Relaxed structures from a DFT study of these cases:
- an O vacancy with added N near the interface of monoclinic HfO2(001) on amorphous SiO2
- an O vacancy near the interface of monoclinic HfO2(001) on amorphous SiO2

They can include metastable forms and reference structures, such as a clean host or a free molecule. Learned potentials proposed many of the starting structures, and made any amorphous part.

A periodic cell (Hf50NO177Si39, charge +4, net moment 1 μB), relaxed in r2SCAN:
267
Lattice="11.4649 0 0 0.1224 11.5557 0 0 0 26.6217" pbc="T T T"
O 5.563 2.083 0.018
O 10.631 1.831 0.107
O 1.586 6.646 0.131
O 3.095 8.572 0.077
O 8.118 8.812 0.07
O 3.608 11.32 0.108
N 6.561 6.255 0.181
O 6.652 4.953 0.281
O 9.848 5.261 0.254
O 5.318 6.813 0.431
O 0.777 9.213 0.529
O 2.932 2.249 0.643
O 7.539 0.143 0.704
Hf 5.776 11.296 0.797
Hf 10.149 8.966 0.966
Hf 0.886 2.181 1.247
Hf 3.378 6.803 1.269
Hf 9.247 0.692 1.404
Hf 8.395 4.492 1.512
Hf 0.23 5.513 1.502
Hf 6.996 7.889 1.628
Hf 2.503 10.09 1.558
Hf 4.736 3.12 1.658
O 1.295 0.263 1.756
O 8.412 2.583 1.759
O 3.733 4.884 1.784
O 5.931 9.57 1.843
O 10.728 7.243 1.992
O 10.224 10.584 2.409
O 5.5 1.331 2.488
O 0.935 3.791 2.537
O 7.841 6.135 2.549
O 3.319 8.294 2.593
O 10.912 1.67 2.72
O 6.4 3.92 2.728
O 1.788 6.246 2.734
O 8.66 8.575 2.681
O 3.98 10.852 2.784
O 10.12 4.871 2.858
O 8.248 0.499 3.29
O 3.561 2.788 3.288
O 5.81 7.404 3.258
O 1.332 9.695 3.26
Hf 7.193 2.189 3.723
Hf 0.4 11.494 3.691
Hf 2.628 4.572 3.789
Hf 9.531 6.925 3.751
Hf 4.94 9.254 3.775
Hf 4.032 0.935 4.133
Hf 8.734 10.246 4.129
Hf 10.892 3.249 4.181
Hf 6.35 5.598 4.194
Hf 1.79 7.916 4.206
O 1.993 0.709 4.419
O 6.722 9.909 4.446
O 8.893 2.986 4.479
O 4.359 5.287 4.48
O 11.285 7.42 4.566
O 5.937 1.26 5.08
O 1.347 3.576 5.094
O 8.267 5.886 5.097
O 3.693 8.212 5.148
O 10.615 10.507 5.051
O 11.189 1.449 5.32
O 9.015 8.335 5.329
O 4.452 10.674 5.349
O 6.646 3.744 5.359
O 2.107 6.029 5.38
O 10.525 4.43 5.837
O 3.641 1.988 5.922
O 1.389 8.934 5.917
O 8.327 11.243 5.907
O 5.982 6.604 5.965
Hf 1.633 1.689 6.337
Hf 8.514 4.022 6.369
Hf 3.961 6.316 6.41
Hf 10.873 8.581 6.392
Hf 6.331 10.916 6.352
Hf 9.935 0.382 6.758
Hf 5.362 2.716 6.771
Hf 0.788 5.033 6.832
Hf 7.722 7.312 6.819
Hf 3.151 9.616 6.792
O 2.18 11.403 7.046
O 9.025 2.219 7.128
O 4.424 4.512 7.146
O 6.756 9.089 7.104
O 11.363 6.834 7.25
O 10.907 10.226 7.649
O 6.237 0.994 7.675
O 1.673 3.31 7.702
O 8.591 5.614 7.741
O 4.033 7.909 7.759
O 0.13 1.24 7.946
O 4.804 10.473 7.941
O 7.043 3.578 7.985
O 2.462 5.874 8.023
O 9.366 8.158 8.009
O 8.839 0.048 8.503
O 4.302 2.406 8.545
O 2.023 9.258 8.497
O 11.144 4.657 8.576
O 6.674 6.994 8.646
Hf 7.932 1.84 8.943
Hf 1.11 11.073 8.92
Hf 3.341 4.185 9.01
Hf 5.68 8.775 8.985
Hf 10.237 6.488 9.103
Hf 4.704 0.569 9.329
Hf 0.165 2.861 9.407
Hf 9.379 9.788 9.403
Hf 7.106 5.178 9.467
Hf 2.494 7.524 9.504
O 2.712 0.23 9.682
O 7.389 9.518 9.733
O 9.648 2.393 9.887
O 5.1 4.865 9.868
O 0.532 7.051 9.943
O 11.268 10.113 10.216
O 6.594 0.837 10.269
O 2.031 3.169 10.304
O 8.986 5.336 10.358
O 4.444 7.718 10.39
O 7.343 3.275 10.541
O 5.136 10.224 10.53
O 0.469 0.978 10.553
O 2.838 5.599 10.64
O 9.686 7.924 10.693
O 4.313 1.603 11.085
O 2.117 8.832 11.099
O 8.96 10.965 11.122
O 11.252 3.854 11.252
O 6.724 6.104 11.49
Hf 2.305 1.211 11.573
Hf 9.212 3.614 11.622
Hf 7.048 10.489 11.632
Hf 4.707 5.908 11.659
Hf 0.093 8.266 11.729
Hf 6.121 2.202 11.826
Hf 10.613 0.002 11.855
Hf 3.857 9.473 11.933
Hf 1.54 4.602 12.062
O 7.506 8.786 12.373
O 3.003 11.135 12.366
O 4.993 3.865 12.483
Hf 8.351 7.044 12.453
O 1.439 6.892 12.586
O 10.966 9.845 12.711
O 9.622 1.677 12.821
O 7.206 0.686 12.902
O 2.527 2.903 12.867
O 4.008 7.698 12.994
O 7.595 3.094 13.059
O 9.315 4.98 13.072
O 5.443 10.541 13.105
O 0.674 0.663 13.157
O 10.425 7.114 13.179
O 3.26 5.398 13.268
O 4.752 1.62 13.634
Si 3.987 3.132 13.571
Si 2.703 6.896 13.601
Si 8.232 1.732 13.688
O 0.429 4.8 13.652
Si 10.553 5.622 13.932
Si 5.011 0.068 14.282
O 1.578 9.837 14.26
O 7.864 6.952 14.372
Si 0.803 11.299 14.487
O 3.915 3.634 15.054
O 2.303 7.423 15.074
O 3.911 11.029 15.112
O 10.762 11.02 15.078
O 8.162 1.74 15.306
O 6.116 0.295 15.422
O 10.335 5.482 15.516
Si 1.58 8.808 15.533
O 8.934 9.069 15.483
O 1.504 0.442 15.711
Si 8.053 7.723 15.773
O 11.493 8.618 15.909
Si 10.306 9.738 15.985
Si 6.847 1.451 16.273
Si 2.863 11.136 16.326
O 6.646 8.144 16.434
O 5.937 2.792 16.488
Si 4.545 3.641 16.529
O 2.375 9.621 16.7
O 4.701 5.202 16.924
Si 10.043 5.88 17.047
O 8.744 6.832 16.962
O 3.397 2.995 17.455
O 4.384 7.803 17.548
O 10.133 10.219 17.504
O 3.352 0.342 17.6
O 7.169 0.85 17.737
O 11.289 6.704 17.663
Si 5.844 8.508 17.77
O 2.351 6.073 17.917
Si 3.943 6.271 17.886
O 6.005 10.097 18.006
O 9.868 4.611 18.082
Si 2.942 1.733 18.33
O 1.363 1.713 18.636
Si 0.989 6.403 18.723
Si 6.918 11.202 18.777
Si 9.941 10.54 19.058
O 6.343 7.88 19.208
O 10.618 0.343 19.401
O 4.497 5.947 19.388
O 8.339 10.654 19.36
Si 10.539 4.335 19.551
O 1.247 7.696 19.645
O 3.809 1.845 19.681
O 0.465 5.173 19.65
Si 0.245 1.457 19.782
O 10.865 2.816 19.942
O 5.868 0.159 20.021
Si 5.806 6.614 20.021
O 10.636 9.371 19.963
O 7.01 5.555 20.109
O 1.72 10.132 20.43
Si 0.636 8.913 20.481
Si 4.651 0.955 20.707
O 9.485 4.801 20.709
O 1.052 1.022 21.153
Si 8.061 5.202 21.268
O 3.56 0.05 21.524
Si 2.082 11.275 21.526
O 5.298 6.966 21.572
O 5.356 2.049 21.701
O 7.278 3.989 22.086
O 0.539 8.459 22.054
O 8.209 6.505 22.25
Si 5.972 3.211 22.554
O 4.664 4.416 22.745
Si 5.035 6.163 22.894
O 1.649 10.659 22.999
Si 0.776 9.327 23.382
Si 7.682 6.837 23.735
O 3.69 6.302 23.807
O 6.258 6.074 23.9
O 10.8 9.7 24.02
O 6.184 2.673 24.067
O 2.033 4.271 24.126
Si 3.542 4.709 24.101
O 7.362 8.347 24.16
O 10.35 0.658 24.326
O 11.315 2.994 24.409
O 1.498 8.442 24.556
O 8.372 10.609 24.601
O 11.271 5.602 24.673
O 3.816 1.575 24.793
O 8.665 6.122 24.775
Si 9.942 10.773 24.83
Si 0.645 4.274 24.971
Si 11.239 1.619 25.206
Si 5.06 2.559 25.194
O 4.354 4.058 25.331
Si 7.422 9.503 25.303
Si 10.053 6.238 25.53
O 1.304 1.141 25.681
O 6.043 10.172 25.77
O 10.487 7.692 26.005
Si 2.91 1.113 26.055
Si 1.584 8.205 26.129
O 10.142 10.745 26.459
O 0.831 4.058 26.595

A periodic cell (Hf50NO177Si39, charge +5), relaxed in HSE06:
267
Lattice="11.4649 0 0 0.1224 11.5557 0 0 0 26.6217" pbc="T T T"
O 8.079 8.736 0.031
O 10.639 1.827 0.101
O 3.598 11.316 0.126
O 6.797 5.124 0.155
O 1.68 6.654 0.2
O 3.208 8.553 0.164
O 9.873 5.271 0.282
N 6.316 6.24 0.343
O 0.854 9.2 0.512
O 2.924 2.248 0.612
O 7.563 0.152 0.664
Hf 5.809 11.331 0.727
Hf 10.254 8.973 0.971
Hf 0.88 2.211 1.24
Hf 9.256 0.706 1.396
Hf 3.492 6.863 1.45
Hf 0.302 5.563 1.476
Hf 4.674 3.081 1.635
Hf 8.488 4.518 1.611
Hf 2.482 10.135 1.596
O 8.442 2.6 1.737
Hf 7.074 8.013 1.666
O 1.295 0.306 1.779
O 3.789 4.897 1.792
O 5.946 9.625 1.852
O 10.783 7.26 2.032
O 10.223 10.619 2.411
O 5.487 1.351 2.482
O 0.931 3.838 2.527
O 6.428 3.947 2.62
O 7.829 6.213 2.555
O 10.913 1.707 2.715
O 3.207 8.409 2.667
O 8.709 8.605 2.683
O 1.857 6.265 2.765
O 5.484 7.244 2.811
O 3.966 10.867 2.827
O 10.12 4.902 2.872
O 8.22 0.51 3.267
O 3.518 2.779 3.26
O 1.255 9.732 3.268
Hf 7.175 2.2 3.687
Hf 0.38 11.531 3.708
Hf 2.617 4.57 3.813
Hf 9.545 6.933 3.784
Hf 4.888 9.275 3.772
Hf 6.311 5.588 4.146
Hf 8.725 10.274 4.142
Hf 4.017 0.956 4.153
Hf 10.883 3.261 4.197
Hf 1.753 7.957 4.24
O 1.982 0.719 4.446
O 8.871 3.02 4.448
O 6.718 9.793 4.429
O 4.35 5.26 4.497
O 11.28 7.412 4.61
O 5.929 1.286 5.065
O 1.326 3.596 5.098
O 8.234 5.898 5.069
O 10.586 10.542 5.064
O 3.67 8.238 5.151
O 11.177 1.475 5.321
O 6.617 3.788 5.296
O 9.021 8.346 5.325
O 4.466 10.682 5.343
O 2.114 6.046 5.392
O 10.507 4.456 5.827
O 5.957 6.74 5.802
O 3.629 2.029 5.908
O 1.369 8.973 5.932
O 8.295 11.265 5.883
Hf 8.499 4.047 6.349
Hf 1.622 1.706 6.351
Hf 3.957 6.343 6.406
Hf 10.855 8.6 6.421
Hf 6.319 10.927 6.36
Hf 9.914 0.402 6.772
Hf 5.352 2.746 6.773
Hf 0.777 5.058 6.85
Hf 7.695 7.337 6.806
Hf 3.137 9.639 6.816
O 9.002 2.235 7.107
O 6.765 9.123 7.125
O 2.185 11.43 7.063
O 4.457 4.561 7.156
O 11.364 6.86 7.272
O 6.211 1.008 7.662
O 1.661 3.329 7.701
O 8.563 5.638 7.709
O 10.888 10.245 7.66
O 4.017 7.929 7.751
O 0.114 1.25 7.941
O 4.799 10.483 7.939
O 7.033 3.589 7.952
O 2.459 5.882 8.019
O 9.347 8.168 8
O 8.806 0.054 8.487
O 4.288 2.427 8.521
O 2.016 9.278 8.505
O 11.13 4.671 8.563
O 6.617 6.985 8.578
Hf 7.915 1.854 8.934
Hf 1.096 11.092 8.932
Hf 3.336 4.204 9.014
Hf 5.667 8.788 8.988
Hf 10.226 6.501 9.107
Hf 4.684 0.588 9.333
Hf 0.149 2.878 9.416
Hf 9.362 9.796 9.423
Hf 7.087 5.193 9.462
Hf 2.475 7.533 9.52
O 2.696 0.258 9.681
O 7.376 9.5 9.755
O 9.632 2.405 9.871
O 5.092 4.871 9.875
O 0.521 7.05 9.958
O 11.252 10.141 10.218
O 6.574 0.859 10.259
O 2.018 3.198 10.304
O 8.97 5.335 10.32
O 4.431 7.74 10.382
O 7.331 3.29 10.517
O 5.125 10.24 10.526
O 0.461 1 10.561
O 2.84 5.619 10.637
O 9.688 7.936 10.682
O 4.297 1.633 11.067
O 2.104 8.827 11.105
O 8.948 10.979 11.114
O 11.236 3.87 11.235
O 6.72 6.137 11.466
Hf 2.3 1.231 11.579
Hf 9.199 3.625 11.606
Hf 7.038 10.501 11.639
Hf 4.702 5.922 11.659
Hf 11.547 8.266 11.744
Hf 6.105 2.223 11.821
Hf 10.606 0.008 11.865
Hf 3.847 9.486 11.935
Hf 1.528 4.618 12.063
O 2.979 11.141 12.339
O 7.504 8.813 12.403
O 4.99 3.891 12.48
Hf 8.328 7.065 12.499
O 1.431 6.883 12.596
O 10.95 9.847 12.707
O 9.604 1.687 12.808
O 7.189 0.707 12.89
O 2.525 2.922 12.868
O 7.592 3.105 13.034
O 9.292 5.003 13.047
O 3.999 7.689 12.973
O 5.423 10.567 13.095
O 0.648 0.647 13.178
O 10.408 7.116 13.187
O 3.252 5.394 13.263
O 4.753 1.653 13.606
Si 3.982 3.169 13.571
O 0.399 4.793 13.634
Si 2.702 6.892 13.601
Si 8.219 1.747 13.678
Si 10.53 5.617 13.928
Si 5.004 0.104 14.267
O 1.569 9.824 14.263
O 7.848 6.945 14.401
Si 0.774 11.272 14.504
O 3.941 3.648 15.06
O 2.326 7.423 15.07
O 10.744 10.97 15.102
O 3.88 11.104 15.076
O 8.148 1.756 15.29
O 6.104 0.317 15.408
O 10.318 5.45 15.506
Si 1.61 8.806 15.542
O 8.97 8.997 15.558
O 1.462 0.416 15.732
Si 8.058 7.671 15.825
O 11.541 8.605 15.958
Si 10.331 9.695 16.038
Si 6.848 1.454 16.273
Si 2.859 11.15 16.313
O 5.94 2.79 16.512
Si 4.551 3.642 16.545
O 6.659 8.109 16.478
O 2.436 9.619 16.678
O 4.701 5.196 16.953
O 8.726 6.735 16.986
Si 10.043 5.808 17.052
O 3.396 2.991 17.454
O 3.351 0.348 17.585
O 4.396 7.79 17.588
O 10.176 10.177 17.554
O 7.187 0.827 17.718
O 11.283 6.642 17.66
Si 5.856 8.488 17.806
O 2.355 6.074 17.944
Si 3.946 6.262 17.917
O 6.033 10.075 18.028
O 9.897 4.53 18.075
Si 2.95 1.728 18.33
O 1.379 1.702 18.66
Si 0.978 6.372 18.733
Si 6.947 11.191 18.776
Si 9.964 10.522 19.099
O 6.356 7.861 19.24
O 10.646 0.32 19.427
O 4.502 5.933 19.416
O 8.363 10.654 19.372
Si 10.558 4.283 19.552
O 3.831 1.825 19.67
O 0.472 5.134 19.655
O 1.201 7.66 19.666
Si 0.273 1.428 19.809
O 5.902 0.157 20.014
O 10.893 2.781 19.987
Si 5.814 6.593 20.038
O 10.639 9.368 20.04
O 7.008 5.524 20.128
Si 0.64 8.881 20.522
O 1.742 10.08 20.458
Si 4.673 0.932 20.689
O 9.488 4.756 20.692
O 1.087 0.976 21.17
Si 8.076 5.157 21.26
O 3.597 0.014 21.504
Si 2.124 11.233 21.529
O 5.321 6.941 21.594
O 5.362 2.028 21.691
O 7.297 3.953 22.096
O 0.585 8.426 22.101
O 8.254 6.453 22.252
Si 5.989 3.174 22.544
O 4.685 4.385 22.751
Si 5.058 6.123 22.9
O 1.725 10.624 23.018
Si 0.863 9.297 23.415
Si 7.7 6.812 23.709
O 3.722 6.263 23.819
O 6.29 6.032 23.899
O 6.19 2.612 24.053
O 2.037 4.267 24.122
Si 3.555 4.673 24.093
O 7.335 8.321 24.115
O 10.903 9.68 24.081
O 10.353 0.64 24.332
O 11.317 2.99 24.407
O 1.607 8.425 24.596
O 8.427 10.538 24.578
O 11.269 5.6 24.687
O 3.807 1.506 24.773
O 8.661 6.159 24.813
Si 9.987 10.74 24.83
Si 0.649 4.27 24.958
Si 11.238 1.613 25.198
Si 5.05 2.49 25.157
O 4.351 3.978 25.31
Si 7.429 9.469 25.253
Si 10.058 6.236 25.548
O 1.296 1.131 25.681
O 6.071 10.169 25.737
Si 2.896 1.09 26.043
O 10.493 7.676 26.05
Si 1.727 8.184 26.162
O 10.152 10.722 26.464
O 5.539 2.025 26.617
O 0.835 4.066 26.585
O 5.163 6.451 26.586

A periodic cell (Hf50NO177Si39, charge +5), relaxed in HSE06:
267
Lattice="11.4649 0 0 0.1224 11.5557 0 0 0 26.6217" pbc="T T T"
O 10.764 1.802 0.055
O 0.604 4.138 0.21
O 3.077 8.615 0.224
O 3.58 11.332 0.165
O 1.507 6.755 0.323
O 2.801 2.272 0.469
O 0.718 9.298 0.494
O 9.695 5.31 0.57
Hf 5.767 11.299 0.579
O 7.519 0.041 0.728
Hf 10.115 9.037 0.915
Hf 9.218 0.767 1.3
Hf 0.843 2.288 1.321
O 8.349 2.591 1.381
Hf 4.56 3.061 1.534
Hf 3.328 6.883 1.502
Hf 0.149 5.671 1.603
Hf 6.937 8.013 1.583
Hf 2.381 10.183 1.606
O 1.229 0.363 1.817
O 3.707 4.903 1.753
O 5.795 9.605 1.788
Hf 8.498 4.377 2.041
O 10.699 7.442 2.1
O 10.124 10.664 2.395
O 5.393 1.405 2.478
O 7.696 6.25 2.512
O 6.345 3.948 2.572
O 8.507 8.682 2.642
O 10.803 1.773 2.706
O 0.828 3.875 2.652
O 5.332 7.218 2.719
O 3.085 8.46 2.7
O 1.793 6.285 2.835
O 3.851 10.899 2.865
O 10.189 5.125 3.086
O 3.356 2.763 3.156
O 8.186 0.635 3.269
O 1.153 9.782 3.294
Hf 0.138 0.01 3.693
Hf 6.974 2.17 3.665
Hf 2.537 4.567 3.838
Hf 9.434 7.069 3.773
Hf 4.775 9.317 3.76
O 8.717 3.337 3.956
Hf 3.876 0.986 4.148
Hf 6.205 5.625 4.113
Hf 8.611 10.352 4.097
Hf 10.838 3.314 4.215
Hf 1.65 8.009 4.268
O 6.603 9.881 4.389
O 1.858 0.766 4.466
O 4.274 5.245 4.497
O 11.174 7.475 4.646
O 5.797 1.304 5.068
O 8.136 5.959 5.061
O 10.473 10.591 5.057
O 1.248 3.639 5.157
O 3.584 8.268 5.162
O 11.056 1.528 5.307
O 6.552 3.787 5.267
O 8.908 8.427 5.315
O 2.036 6.074 5.414
O 4.358 10.713 5.35
O 5.863 6.778 5.765
O 3.523 2.104 5.882
O 10.39 4.391 5.882
O 8.186 11.299 5.862
O 1.28 9.012 5.962
Hf 8.381 4.139 6.347
Hf 6.219 10.952 6.349
Hf 1.521 1.735 6.364
Hf 3.871 6.373 6.41
Hf 10.757 8.633 6.426
Hf 9.813 0.431 6.747
Hf 5.259 2.776 6.772
Hf 7.604 7.377 6.795
Hf 3.059 9.666 6.829
Hf 0.7 5.083 6.875
O 8.829 2.251 6.952
O 6.669 9.145 7.101
O 2.115 11.466 7.066
O 4.39 4.596 7.16
O 11.275 6.882 7.269
O 6.123 1.037 7.647
O 1.585 3.348 7.729
O 8.485 5.661 7.703
O 10.803 10.277 7.66
O 3.94 7.945 7.761
O 0.019 1.281 7.919
O 6.949 3.633 7.942
O 4.726 10.501 7.941
O 2.382 5.896 8.029
O 9.263 8.19 7.989
O 8.736 0.099 8.472
O 4.211 2.446 8.511
O 1.954 9.311 8.526
O 11.071 4.708 8.585
O 6.542 7.004 8.563
Hf 7.83 1.89 8.901
Hf 1.026 11.127 8.925
Hf 3.273 4.226 9.027
Hf 5.603 8.81 8.989
Hf 10.17 6.534 9.116
Hf 4.622 0.607 9.334
Hf 0.098 2.901 9.417
Hf 9.316 9.828 9.413
Hf 7.018 5.22 9.482
Hf 2.429 7.555 9.529
O 2.633 0.285 9.67
O 7.328 9.517 9.729
O 9.562 2.468 9.788
O 5.034 4.878 9.882
O 0.473 7.066 9.956
O 6.531 0.879 10.234
O 11.209 10.161 10.211
O 1.976 3.212 10.316
O 8.912 5.377 10.337
O 4.389 7.758 10.384
O 7.275 3.309 10.505
O 5.08 10.255 10.522
O 0.397 1.021 10.551
O 2.796 5.636 10.647
O 9.648 7.959 10.674
O 4.252 1.648 11.058
O 2.067 8.819 11.126
O 8.915 10.977 11.107
O 11.19 3.868 11.23
O 6.668 6.135 11.466
Hf 2.25 1.234 11.578
Hf 9.158 3.625 11.59
Hf 7.005 10.486 11.63
Hf 4.656 5.914 11.682
Hf 6.068 2.216 11.818
Hf 11.527 8.245 11.758
Hf 3.823 9.477 11.946
Hf 10.703 11.541 11.873
Hf 1.502 4.607 12.076
O 2.966 11.144 12.312
O 7.467 8.788 12.374
O 4.96 3.882 12.498
Hf 8.327 7.05 12.459
O 1.412 6.869 12.619
O 10.921 9.825 12.709
O 9.582 1.682 12.759
O 7.168 0.692 12.862
O 2.502 2.907 12.871
O 7.565 3.085 13.019
O 9.267 4.969 13.046
O 3.979 7.664 12.97
O 10.405 7.071 13.146
O 5.407 10.543 13.084
O 0.65 0.642 13.156
O 3.223 5.374 13.289
O 4.743 1.624 13.586
Si 8.207 1.725 13.649
Si 3.957 3.135 13.585
O 0.367 4.754 13.626
Si 2.683 6.879 13.623
Si 10.502 5.584 13.931
Si 5.008 0.082 14.264
O 1.585 9.834 14.258
O 7.977 6.922 14.379
Si 0.808 11.29 14.504
O 3.896 3.546 15.091
O 2.332 7.433 15.085
O 10.771 10.997 15.078
O 3.891 11.072 15.071
O 8.185 1.704 15.256
O 6.125 0.291 15.383
O 10.342 5.411 15.511
Si 1.615 8.819 15.547
O 8.972 9.049 15.536
O 1.502 0.437 15.722
Si 8.165 7.654 15.805
O 11.536 8.607 15.918
Si 10.349 9.722 16.014
Si 6.89 1.413 16.254
Si 2.888 11.16 16.326
O 6.007 2.768 16.45
O 6.714 7.94 16.407
Si 4.621 3.62 16.53
O 2.428 9.636 16.689
O 4.794 5.196 16.814
O 8.915 6.818 16.993
Si 10.179 5.817 17.07
O 10.242 10.206 17.527
O 3.437 0.359 17.565
O 3.551 3.006 17.554
O 11.499 6.58 17.6
O 4.525 7.757 17.649
O 7.232 0.785 17.695
Si 6.028 8.369 17.788
Si 4.136 6.201 17.911
O 6.27 9.948 17.923
O 2.549 6.039 18
O 10.005 4.571 18.127
Si 3.103 1.717 18.394
O 1.532 1.702 18.717
Si 1.15 6.328 18.732
Si 7.06 11.104 18.731
Si 10.079 10.52 19.085
O 6.616 7.703 19.163
O 4.823 5.748 19.309
O 10.795 0.293 19.415
O 8.487 10.67 19.373
Si 10.723 4.278 19.577
O 0.671 5.064 19.618
O 4.005 1.747 19.721
O 1.292 7.614 19.686
Si 0.401 1.409 19.833
O 6.041 11.469 19.928
O 10.997 2.751 19.98
Si 6.083 6.45 20.009
O 10.741 9.337 19.989
O 7.28 5.401 20.238
Si 0.725 8.847 20.52
O 1.836 10.036 20.474
Si 4.835 0.794 20.706
O 9.779 4.819 20.782
O 1.192 0.934 21.2
Si 8.328 4.992 21.384
O 5.51 6.844 21.506
Si 2.231 11.185 21.547
O 3.827 11.502 21.536
O 5.753 1.721 21.664
O 7.742 3.627 22.093
O 0.593 8.425 22.106
O 5.185 4.21 22.159
Si 6.275 3.02 22.403
O 8.396 6.222 22.484
Si 5.157 5.755 22.61
O 1.81 10.574 23.03
O 3.76 5.977 23.411
Si 0.878 9.298 23.415
Si 7.603 6.666 23.797
O 6.197 5.886 23.856
O 6.237 2.562 23.996
O 7.283 8.228 24.073
O 10.938 9.769 24.079
O 10.313 0.749 24.307
O 0.332 2.969 24.493
O 8.418 10.49 24.478
O 1.539 8.385 24.628
O 3.791 1.436 24.698
Si 3.585 5.219 24.791
O 10.895 5.408 24.834
Si 9.959 10.817 24.76
O 2.034 5.006 24.918
Si 5.042 2.433 25.02
O 8.358 6.125 25.126
Si 7.402 9.426 25.141
Si 11.383 1.566 25.153
O 4.373 3.908 25.234
Si 0.594 4.384 25.209
O 1.318 0.8 25.531
O 6.048 10.165 25.611
Si 9.808 6.156 25.758
Si 2.861 1.033 25.955
O 4.291 6.306 26.045
O 10.364 7.612 26.118
Si 1.598 8.245 26.207
O 10.055 10.792 26.408
O 5.454 1.959 26.542
N 5.594 6.285 26.549
O 6.163 5.275 26.554
O 7.983 8.734 26.599
